Simulation summary

Q: What does r2SCAN give for the (102) face of In2PN [I-42d]?
A: The γ_surf is 0.9 J/m^2.